{"formula": "Cs2LiAgBr2Cl2", "sg": "Pmm2", "xc": "HSE06 hybrid DFT", "remark": "doubtful: the cell and its end members may not have kept one structure", "energy of mixing from Cs2LiAgBr4 and Cs2LiAgCl4 in the P4mm structure [meV/atom]": 10.13}